Calculated properties

transition-state theory on ωB97M-V//r2SCAN+rVV10 predicts that the ligand transfer F* + PCl3 → Cl* + PFCl2, which hands Cl to a top Hf atom (originally bonded to 5 F and 3 O) on m-HfO2(-111) fluorinated to 18.3 F per nm² (lateral cell area of 1.31 nm²) (remark: r2SCAN+rVV10 missed its lab check on barriers; a lower path may exist; the starting site has a lower form; the surface is metastable, as it has a lower form) has a log10 of the rate of crossing the barrier in s⁻¹ (from the gas at 1 Torr, per free site, 150 °C) of -11.9, a log10 of the rate of crossing the barrier in s⁻¹ (from the gas at 1 Torr, per free site, 250 °C) of -9.5, a log10 of the rate of crossing the barrier in s⁻¹ (from the gas at 1 Torr, per free site, 350 °C) of -7.9, a log10 of the rate constant of crossing the barrier in s⁻¹ (from the adsorbed state, 150 °C) of -6.4, a log10 of the rate constant of crossing the barrier in s⁻¹ (from the adsorbed state, 250 °C) of -2.9 and a log10 of the rate constant of crossing the barrier in s⁻¹ (from the adsorbed state, 350 °C) of -0.5.

transition-state theory on rev-vdW-DF2//r2SCAN+rVV10 predicts that the reaction (O)2Sn(NMe2)2* + H2O → (O)2Sn(NMe2)(OH)* + HNMe2 (co-reactant's ligand exchange; following O-H* + Sn(NMe2)4 → O-Sn(NMe2)3* + HNMe2 and then O-H* + O-Sn(NMe2)3* → (O)2Sn(NMe2)2* + HNMe2; the grafted Sn is bonded to two O of the surface) on amorphous SiO2 with a surface OH density of 4.1 nm⁻² (periodic cell with a 1.45 nm² cross section) (remark: r2SCAN+rVV10 missed its lab check on barriers; one patch of a glass that a learned potential made; the products lie above the transition state) has a log10 of the rate of crossing the barrier in s⁻¹ (from the gas at 1 Torr, per free site, 100 °C) of 4.7, a log10 of the rate of crossing the barrier in s⁻¹ (from the gas at 1 Torr, per free site, 200 °C) of 4.0, a log10 of the rate of crossing the barrier in s⁻¹ (from the gas at 1 Torr, per free site, 300 °C) of 3.6, a log10 of the rate of crossing the barrier in s⁻¹ (from the gas at 1 Torr, per free site, 400 °C) of 3.3, a log10 of the rate constant of crossing the barrier in s⁻¹ (from the adsorbed state, 100 °C) of 8.2 and a log10 of the rate constant of crossing the barrier in s⁻¹ (from the adsorbed state, 200 °C) of 9.1.

transition-state theory on HSE06-D3(BJ)//r2SCAN+rVV10 gives the reaction GeH3SiH3(g) + H* → GeH3* + SiH4(g) (exchange with a surface group; the molecule's Ge atom gives one of its own H atoms to the leaving group, and takes the surface's) at a surface Ge atom next to Si on (001)-oriented silicon with a chemisorbed hydrogen adlayer (2×1 reconstruction) (periodic cell with a 2.36 nm² cross section) (remark: not checked against measurements) a log10 of the rate of crossing the barrier in s⁻¹ (from the gas at 1 Torr, per free site, 400 °C) of -5.4, a log10 of the rate of crossing the barrier in s⁻¹ (from the gas at 1 Torr, per free site, 600 °C) of -3.4, a log10 of the rate of crossing the barrier in s⁻¹ (from the gas at 1 Torr, per free site, 800 °C) of -2.1, a log10 of the rate of crossing the barrier in s⁻¹ (from the gas at 1 Torr, per free site, 1000 °C) of -1.2, a log10 of the rate constant of crossing the barrier in s⁻¹ (from the adsorbed state, 400 °C) of 2.0 and a log10 of the rate constant of crossing the barrier in s⁻¹ (from the adsorbed state, 600 °C) of 4.7.

transition-state theory on RPBE//r2SCAN+rVV10 predicts that the reaction O-H* + SiH2Cl2 → O-SiH2Cl* + HCl (first ligand exchange) on hydroxylated β-Ga2O3 (010) with 5.8 on-top OH/nm² and 5.8 bridging OH/nm² (periodic cell with a 1.37 nm² cross section) (remark: r2SCAN+rVV10 missed its lab check on barriers; a higher saddle may lie on the way; a lower path may exist; other bonds change too) has a log10 of the rate of crossing the barrier in s⁻¹ (from the gas at 1 Torr, per free site, 100 °C) of -9.7, a log10 of the rate of crossing the barrier in s⁻¹ (from the gas at 1 Torr, per free site, 200 °C) of -7.5, a log10 of the rate of crossing the barrier in s⁻¹ (from the gas at 1 Torr, per free site, 300 °C) of -6.0 and a log10 of the rate of crossing the barrier in s⁻¹ (from the gas at 1 Torr, per free site, 400 °C) of -5.0.

transition-state theory on rev-vdW-DF2//r2SCAN+rVV10 gives the reaction NH3(g) → NH2* + H* (dissociative adsorption; NH2 goes to the Ge atom and H to the Sn atom) at the two atoms of one dimer (bare Ge and bare Sn) on hydrogen-passivated (2×1) reconstruction of the germanium (001) surface, outside the reaction site (2.56 nm² slab cell) (remark: r2SCAN+rVV10 missed its lab check on barriers) a log10 of the rate of crossing the barrier in s⁻¹ (from the gas at 1 Torr, per free site, 300 °C) of -2.7, a log10 of the rate of crossing the barrier in s⁻¹ (from the gas at 1 Torr, per free site, 400 °C) of -1.9, a log10 of the rate of crossing the barrier in s⁻¹ (from the gas at 1 Torr, per free site, 500 °C) of -1.3, a log10 of the rate constant of crossing the barrier in s⁻¹ (from the adsorbed state, 300 °C) of -0.4, a log10 of the rate constant of crossing the barrier in s⁻¹ (from the adsorbed state, 400 °C) of 1.4 and a log10 of the rate constant of crossing the barrier in s⁻¹ (from the adsorbed state, 500 °C) of 2.8.

transition-state theory on HSE06-D3(BJ)//r2SCAN+rVV10 predicts that the reaction Ge-H* + TiCl4 → Ge-TiCl3* + HCl (ligand exchange on a hydrogen-ended surface) on Ge(111) terminated by one H atom per outermost Ge atom (1.25 nm² slab cell) (remark: not checked against measurements) has a log10 of the rate of crossing the barrier in s⁻¹ (from the gas at 1 Torr, per free site, 100 °C) of -13.0, a log10 of the rate of crossing the barrier in s⁻¹ (from the gas at 1 Torr, per free site, 200 °C) of -9.9, a log10 of the rate of crossing the barrier in s⁻¹ (from the gas at 1 Torr, per free site, 300 °C) of -7.8, a log10 of the rate of crossing the barrier in s⁻¹ (from the gas at 1 Torr, per free site, 400 °C) of -6.3, a log10 of the rate constant of crossing the barrier in s⁻¹ (from the adsorbed state, 100 °C) of -8.0 and a log10 of the rate constant of crossing the barrier in s⁻¹ (from the adsorbed state, 200 °C) of -3.6.

transition-state theory on ωB97M-V//r2SCAN+rVV10 predicts that the reaction PH3(g) → PH2* + H* (dissociative adsorption; PH2 goes to the Ga atom and H to the P atom) at two bonded surface atoms (bare Ga and bare P) on adsorbate-free GaAs(110) (1.35 nm² slab cell) (remark: r2SCAN+rVV10 missed its lab check on barriers) has a log10 of the rate of crossing the barrier in s⁻¹ (from the gas at 1 Torr, per free site, 400 °C) of -3.1, a log10 of the rate of crossing the barrier in s⁻¹ (from the gas at 1 Torr, per free site, 550 °C) of -2.0, a log10 of the rate of crossing the barrier in s⁻¹ (from the gas at 1 Torr, per free site, 700 °C) of -1.3, a log10 of the rate constant of crossing the barrier in s⁻¹ (from the adsorbed state, 400 °C) of 1.6, a log10 of the rate constant of crossing the barrier in s⁻¹ (from the adsorbed state, 550 °C) of 3.5 and a log10 of the rate constant of crossing the barrier in s⁻¹ (from the adsorbed state, 700 °C) of 4.9.

transition-state theory on HSE06-D3(BJ)//r2SCAN+rVV10 gives the reaction AsH3(g) + Cl* → AsH2* + HCl(g) (exchange with a surface group; the molecule's H atom bonds to the surface group's Cl atom, and the rest of the molecule stays on the surface) at a surface Ga atom on otherwise clean GaP(110) (a neighbouring P bears H, 1.25 nm² cell) (remark: not checked against measurements; the barrier may be largely the molecule's release from another site; the products lie above the transition state) a log10 of the rate of crossing the barrier in s⁻¹ (from the gas at 1 Torr, per free site, 400 °C) of -0.1, a log10 of the rate of crossing the barrier in s⁻¹ (from the gas at 1 Torr, per free site, 550 °C) of 0.4, a log10 of the rate of crossing the barrier in s⁻¹ (from the gas at 1 Torr, per free site, 700 °C) of 0.8, a log10 of the rate constant of crossing the barrier in s⁻¹ (from the adsorbed state, 400 °C) of 2.4, a log10 of the rate constant of crossing the barrier in s⁻¹ (from the adsorbed state, 550 °C) of 4.4 and a log10 of the rate constant of crossing the barrier in s⁻¹ (from the adsorbed state, 700 °C) of 5.7.

transition-state theory on rev-vdW-DF2//r2SCAN+rVV10 predicts that the etch step (*Si)2(*SiH)Si(OH) + HBr(g) → (*Si)2(*SiH)SiBr + H2O(g) (HBr replacing OH) on Si(100)-(2×1) with mixed OH/H termination, one OH and one H on every dimer, all OH on a common side of the row (lateral cell area of 1.18 nm²) (remark: r2SCAN+rVV10 missed its lab check on barriers; a higher saddle may lie on the way; the saddle covers only a later part of the step; the surface is metastable, as it has a lower form) has a log10 of the rate of crossing the barrier in s⁻¹ (from the gas at 1 Torr, per free site, 25 °C) of 0.4, a log10 of the rate of crossing the barrier in s⁻¹ (from the gas at 1 Torr, per free site, 250 °C) of 0.9, a log10 of the rate of crossing the barrier in s⁻¹ (from the gas at 1 Torr, per free site, 600 °C) of 1.3, a log10 of the rate constant of crossing the barrier in s⁻¹ (from the adsorbed state, 25 °C) of 3.9, a log10 of the rate constant of crossing the barrier in s⁻¹ (from the adsorbed state, 250 °C) of 7.6 and a log10 of the rate constant of crossing the barrier in s⁻¹ (from the adsorbed state, 600 °C) of 9.7.

transition-state theory on HSE06-D3(BJ)//r2SCAN+rVV10 predicts that the etch step (*N)2(*NH)SiF + HCl(g) → (*N)(*NH)SiClF + *NH (HCl breaking the Si-N back bond (to *N)) on amorphous Si3N4 with 4.3 F and 4.3 NH per nm² (at the Si that starts bonded to F at 1.59, N at 1.69, N at 1.80 and N at 1.84 Å, whose 1.80 Å bond breaks, 1.16 nm² cell) (remark: r2SCAN+rVV10 missed its lab check on barriers; its edge-sharing tetrahedra may be unusually reactive; one patch of a glass that a learned potential made; one site of one small amorphous model; the surface is metastable, as it has a lower form) has a log10 of the rate of crossing the barrier in s⁻¹ (from the gas at 1 Torr, per free site, 25 °C) of -12.3, a log10 of the rate of crossing the barrier in s⁻¹ (from the gas at 1 Torr, per free site, 250 °C) of -6.2, a log10 of the rate of crossing the barrier in s⁻¹ (from the gas at 1 Torr, per free site, 600 °C) of -3.0, a log10 of the rate constant of crossing the barrier in s⁻¹ (from the adsorbed state, 25 °C) of -9.1, a log10 of the rate constant of crossing the barrier in s⁻¹ (from the adsorbed state, 250 °C) of -0.3 and a log10 of the rate constant of crossing the barrier in s⁻¹ (from the adsorbed state, 600 °C) of 4.4.

transition-state theory on HSE06-D3(BJ)//r2SCAN+rVV10 predicts that the reaction PH3(g) + CH3* → PH2* + CH4(g) (exchange with a surface group; the molecule's H atom bonds to the surface group's C atom, and the rest of the molecule stays on the surface) at a surface Ga atom on otherwise clean GaAs(111)A-(2×2) (with an H-terminated As neighbour, 1.66 nm² supercell) (remark: not checked against measurements) has a log10 of the rate of crossing the barrier in s⁻¹ (from the gas at 1 Torr, per free site, 400 °C) of -1.1, a log10 of the rate of crossing the barrier in s⁻¹ (from the gas at 1 Torr, per free site, 550 °C) of -0.5, a log10 of the rate of crossing the barrier in s⁻¹ (from the gas at 1 Torr, per free site, 700 °C) of -0.1, a log10 of the rate constant of crossing the barrier in s⁻¹ (from the adsorbed state, 400 °C) of 3.6, a log10 of the rate constant of crossing the barrier in s⁻¹ (from the adsorbed state, 550 °C) of 5.1 and a log10 of the rate constant of crossing the barrier in s⁻¹ (from the adsorbed state, 700 °C) of 6.1.

transition-state theory on rev-vdW-DF2//r2SCAN+rVV10 gives the reaction SiH4(g) + H* → SiH3* + H2(g) (exchange with a surface group; the molecule's Si atom gives one of its own H atoms to the leaving group, and takes the surface's) at a surface Si atom on 4H-SiC(0001) covered with H (0.98 nm² slab cell) (remark: not checked against measurements) a log10 of the rate of crossing the barrier in s⁻¹ (from the gas at 1 Torr, per free site, 1100 °C) of -1.2, a log10 of the rate of crossing the barrier in s⁻¹ (from the gas at 1 Torr, per free site, 1350 °C) of 0.1 and a log10 of the rate of crossing the barrier in s⁻¹ (from the gas at 1 Torr, per free site, 1600 °C) of 1.1.

transition-state theory on HSE06-D3(BJ)//r2SCAN+rVV10 gives the reaction N2H4(g) + C2H5* → N2H3* + C2H6(g) (exchange with a surface group; the molecule's H atom bonds to the surface group's C atom, and the rest of the molecule stays on the surface) at a surface Al atom on otherwise H-covered AlN(0001) surface (H on three top atoms in four, a neighbouring Al bears H, 1.00 nm² cell) (remark: not checked against measurements; the surface rearranged as it relaxed) a log10 of the rate of crossing the barrier in s⁻¹ (from the gas at 1 Torr, per free site, 1350 °C) of 4.3, a log10 of the rate of crossing the barrier in s⁻¹ (from the gas at 1 Torr, per free site, 1600 °C) of 4.0, a log10 of the rate constant of crossing the barrier in s⁻¹ (from the adsorbed state, 1100 °C) of 7.1, a log10 of the rate constant of crossing the barrier in s⁻¹ (from the adsorbed state, 1350 °C) of 8.0 and a log10 of the rate constant of crossing the barrier in s⁻¹ (from the adsorbed state, 1600 °C) of 8.6.

transition-state theory on ωB97M-V//r2SCAN+rVV10 gives the ligand transfer F* + BCl3 → Cl* + BFCl2, which hands Cl to a top Mg atom (originally bonded to 5 F; already with 1 Cl in place of as many F) on MgF2(110) (1.58 nm² cell) (remark: r2SCAN+rVV10 missed its lab check on barriers; a lower path may exist; the products lie above the transition state) a log10 of the rate of crossing the barrier in s⁻¹ (from the gas at 1 Torr, per free site, 250 °C) of 1.0, a log10 of the rate of crossing the barrier in s⁻¹ (from the gas at 1 Torr, per free site, 350 °C) of 1.0, a log10 of the rate constant of crossing the barrier in s⁻¹ (from the adsorbed state, 150 °C) of 0.8, a log10 of the rate constant of crossing the barrier in s⁻¹ (from the adsorbed state, 250 °C) of 3.1 and a log10 of the rate constant of crossing the barrier in s⁻¹ (from the adsorbed state, 350 °C) of 4.7.

transition-state theory on HSE06-D3(BJ)//r2SCAN+rVV10 gives the reaction OH* + H2O2 → OOH* + H2O (surface group's replacement) on hydroxylated rutile SnO2(110) (4.7 terminal OH nm⁻², 4.7 bridging OH nm⁻²) (1.29 nm² slab cell) (remark: not checked against measurements; a lower path may exist; sensitive to the slab's thickness) a log10 of the rate of crossing the barrier in s⁻¹ (from the gas at 1 Torr, per free site, 100 °C) of -7.2, a log10 of the rate of crossing the barrier in s⁻¹ (from the gas at 1 Torr, per free site, 200 °C) of -5.5, a log10 of the rate of crossing the barrier in s⁻¹ (from the gas at 1 Torr, per free site, 300 °C) of -4.3, a log10 of the rate of crossing the barrier in s⁻¹ (from the gas at 1 Torr, per free site, 400 °C) of -3.5, a log10 of the rate constant of crossing the barrier in s⁻¹ (from the adsorbed state, 100 °C) of -3.4 and a log10 of the rate constant of crossing the barrier in s⁻¹ (from the adsorbed state, 200 °C) of -0.1.

transition-state theory on ωB97M-V//r2SCAN+rVV10 predicts that the ligand transfer F* + TiCl4 → Cl* + TiFCl3, which hands Cl to a top Y atom (originally bonded to 8 F) on YF3(010) (1.66 nm² cell) (remark: r2SCAN+rVV10 missed its lab check on barriers; a higher saddle may lie on the way; a lower path may exist; the products lie above the transition state; the saddle may be that of another motion) has a log10 of the rate of crossing the barrier in s⁻¹ (from the gas at 1 Torr, per free site, 250 °C) of 4.0, a log10 of the rate of crossing the barrier in s⁻¹ (from the gas at 1 Torr, per free site, 350 °C) of 3.5, a log10 of the rate constant of crossing the barrier in s⁻¹ (from the adsorbed state, 150 °C) of 4.8, a log10 of the rate constant of crossing the barrier in s⁻¹ (from the adsorbed state, 250 °C) of 6.3 and a log10 of the rate constant of crossing the barrier in s⁻¹ (from the adsorbed state, 350 °C) of 7.3.

transition-state theory on r2SCAN+rVV10 gives the reaction O-TiF3* + H2O → O-TiF2(OH)* + HF (co-reactant's ligand exchange; following O-H* + TiF4 → O-TiF3* + HF; the grafted Ti is bonded to one O and one OH of the surface) on hydroxylated anatase TiO2(001), with 4.7 terminal OH per nm² (1.28 nm² cell) (remark: this method missed its lab check on barriers; the products lie above the transition state) a log10 of the rate of crossing the barrier in s⁻¹ (from the gas at 1 Torr, per free site, 100 °C) of 0.6, a log10 of the rate of crossing the barrier in s⁻¹ (from the gas at 1 Torr, per free site, 200 °C) of 0.8, a log10 of the rate of crossing the barrier in s⁻¹ (from the gas at 1 Torr, per free site, 300 °C) of 0.9, a log10 of the rate of crossing the barrier in s⁻¹ (from the gas at 1 Torr, per free site, 400 °C) of 1.0, a log10 of the rate constant of crossing the barrier in s⁻¹ (from the adsorbed state, 100 °C) of 2.2 and a log10 of the rate constant of crossing the barrier in s⁻¹ (from the adsorbed state, 200 °C) of 4.2.

transition-state theory on r2SCAN+rVV10 predicts that the reaction H2S → SH* + H* (dissociative adsorption) on adsorbate-free monoclinic WO3(001) (1.08 nm² slab cell) (remark: this method missed its lab check on barriers) has a log10 of the rate of crossing the barrier in s⁻¹ (from the gas at 1 Torr, per free site, 100 °C) of -0.1, a log10 of the rate of crossing the barrier in s⁻¹ (from the gas at 1 Torr, per free site, 200 °C) of 0.2, a log10 of the rate of crossing the barrier in s⁻¹ (from the gas at 1 Torr, per free site, 300 °C) of 0.4, a log10 of the rate of crossing the barrier in s⁻¹ (from the gas at 1 Torr, per free site, 400 °C) of 0.6, a log10 of the rate constant of crossing the barrier in s⁻¹ (from the adsorbed state, 100 °C) of -0.1 and a log10 of the rate constant of crossing the barrier in s⁻¹ (from the adsorbed state, 200 °C) of 2.5.

transition-state theory on rev-vdW-DF2//r2SCAN+rVV10 gives the reaction N2H4 → NHNH2* + H* (dissociative adsorption) on InP(110) surface, no adsorbates or surface termination groups (1.47 nm² slab cell) (remark: r2SCAN+rVV10 missed its lab check on barriers) a log10 of the rate of crossing the barrier in s⁻¹ (from the gas at 1 Torr, per free site, 300 °C) of -0.7, a log10 of the rate of crossing the barrier in s⁻¹ (from the gas at 1 Torr, per free site, 400 °C) of -0.4, a log10 of the rate constant of crossing the barrier in s⁻¹ (from the adsorbed state, 100 °C) of -5.7, a log10 of the rate constant of crossing the barrier in s⁻¹ (from the adsorbed state, 200 °C) of -2.1, a log10 of the rate constant of crossing the barrier in s⁻¹ (from the adsorbed state, 300 °C) of 0.4 and a log10 of the rate constant of crossing the barrier in s⁻¹ (from the adsorbed state, 400 °C) of 2.1.

transition-state theory on r2SCAN+rVV10 predicts that the ligand transfer F* + SiCl3(CH3) → Cl* + SiFCl2(CH3), which hands Cl to a top Sc atom (originally bonded to 5 F) on 5-fold site on the ScF3(100) surface (lateral cell area of 1.62 nm²) (remark: this method missed its lab check on barriers; the barrier may be largely the molecule's release from another site) has a log10 of the rate of crossing the barrier in s⁻¹ (from the gas at 1 Torr, per free site, 250 °C) of 4.4, a log10 of the rate of crossing the barrier in s⁻¹ (from the gas at 1 Torr, per free site, 350 °C) of 3.7, a log10 of the rate constant of crossing the barrier in s⁻¹ (from the adsorbed state, 150 °C) of 8.4, a log10 of the rate constant of crossing the barrier in s⁻¹ (from the adsorbed state, 250 °C) of 9.1 and a log10 of the rate constant of crossing the barrier in s⁻¹ (from the adsorbed state, 350 °C) of 9.5.